Calculated properties

RPBE at r²SCAN's lattice run on 4H-SiC (P6₃mc, no. 186), V(Si)–Hᵢ, 4H structure, net charge -1, C3v-symmetric geometry (remark: the ground state's spin is unsure) finished: d(H–C) at the defect = 1.100 angstrom